Simulation summary

r2SCAN meta-GGA predicts that tetragonal Ba2 Cu1 O6 U1 (space group I4/m) has a net magnetic moment μ of 0.10 μ_B/atom.

r2SCAN+rVV10 gives orthorhombic C1 Ca2 Fe2 N1 P2 (space group Imma) a net magnetic moment μ of 0.36 μ_B/atom.

HSE06 hybrid DFT predicts that Fe2Ti3O8 (space group C2/m) has a net magnetic moment μ of 0.62 μ_B/atom.

r2SCAN+D3(BJ) predicts that a sheet of monoclinic VTe2 (space group C2/m) (2 layers) has a net magnetic moment μ of 0.43 μ_B/atom.

HSE06 hybrid DFT gives a (110) film of RuCo2Al (about 8 Å thick, with Pt for the outermost Al) a net magnetic moment μ of 1.46 μ_B/atom.

GGA-PBEsol predicts that monoclinic Co3 Rh3 Ru2 (space group P2/m) has a net magnetic moment μ of 0.39 μ_B/atom.

r2SCAN meta-GGA predicts that monoclinic Fe5 Mn1 Ni6 (space group Cm) has a net magnetic moment μ of 1.85 μ_B/atom.

PBEsol+SOC gives tetragonal Np1 Pd2 Si2 (space group I4/mmm) (remark: not the ground state) a net magnetic moment μ of 0.65 μ_B/atom.

WC gives tetragonal Fe4 Zn3(001) surface (space group I4/mmm) (10.0 Å film) a net magnetic moment μ of 1.09 μ_B/atom.

DFT-LDA predicts that the (110) surface of Rh3Ni (space group Pmmm) (4.3 Å film) (remark: doubtful: the smearing may have much effect on the result) has a net magnetic moment μ of 0.04 μ_B/atom.

r2SCAN meta-GGA gives hexagonal N4 Ta3 V1(11$\bar{2}$0) surface (space group P$\bar{6}$m2) (5.8 Å film) a net magnetic moment μ of 0.05 μ_B/atom.

rMS-RPBEl gives monoclinic Cr3 O8 Zn2(100) surface (space group C2/m) (14.2 Å film) a net magnetic moment μ of 0.46 μ_B/atom.

r2SCAN meta-GGA predicts that Ni3Co4Al (space group P4/mmm) has a net magnetic moment μ of 1.06 μ_B/atom.

GGA-PBEsol predicts that rhombohedral Fe4 Mn1 (space group R$\bar{3}$m) has a net magnetic moment μ of 1.83 μ_B/atom.

r2SCAN meta-GGA gives the (100) surface of Co4Ni8Cu (space group C2/m) (7.7 Å film) a net magnetic moment μ of 1.07 μ_B/atom.

r2SCAN+D3(BJ)-ATM predicts that orthorhombic In2 O5 V1 (space group Cmcm) has a net magnetic moment μ of 0.12 μ_B/atom.